DFT results

At the r2SCAN+rVV10 level, CuC6O4N8H4 [P-1] shows a vibrational free energy F_vib at T = 50 K of 159 meV/atom, a vibrational free energy F_vib at T = 100 K of 158 meV/atom, a vibrational free energy F_vib at T = 200 K of 150 meV/atom, a vibrational free energy F_vib at T = 298 K of 138 meV/atom, a vibrational free energy F_vib at T = 600 K of 77 meV/atom and a vibrational free energy F_vib at T = 1000 K of -46 meV/atom.